Computed values

Q: What does PBEsol give for P substituting for Ru at the Σ9 (221)[1-10] symmetric tilt grain boundary in CsCl-type RuAl (1.25 solute atoms per nm²) (remark: not checked against measurements)?
A: The segregation energy from the same sort of site in bulk RuAl (negative if bound) at the most stable site is -1.84 eV.